| Crystal | Case | Theory | Remark | Arrhenius activation energy of molecular desorption (250 °C) [eV] | Log10 of the prefactor of molecular desorption in s⁻¹ (250 °C) | Log10 of the rate constant of molecular desorption in s⁻¹ (150 °C) | Log10 of the rate constant of molecular desorption in s⁻¹ (250 °C) | Log10 of the rate constant of molecular desorption in s⁻¹ (350 °C) | Log10 of the rate constant of molecular desorption in s⁻¹ (450 °C) |
|---|---|---|---|---|---|---|---|---|---|
| amorphous SiO2 with 4.1 OH/nm² | (cyclopentadienyl)indium adsorbed, surface cell area 1.45 nm² | transition-state theory on r2SCAN+rVV10 | not checked against measurements; one patch of a glass that a learned potential made; the reference surface relaxed to a lower form; the slab has a lower form | 0.73 | 15.9 | 7.2 | 8.9 | 10.0 | 10.8 |